cubic potassium bismuthide | DFT-LDA (remark: without LO-TO splitting) | ω_max(Γ) 118 cm⁻¹